Simulation summary

Bi2Ca (space group #11), on the lattice of CaSb2 by PBEsol => mean nearest-neighbour distance 3.132 Å, first-shell ⟨d⟩ at the Bi site 3.203 Å
Ca2VO3 (space group Immm), -1.6% uniaxial strain along [010] by HSE06 => theoretical VBM–CBM gap 3.55 eV
GeSiZr4 (space group #97), -3% biaxial strain in the (100) plane by MS-B86bl => theoretical VBM–CBM gap 0.00 eV
CuV3 (space group #65), at 20 GPa by r²SCAN (remark: without LO-TO splitting) => maximum zone-center phonon frequency (no LO-TO splitting) 332 cm-1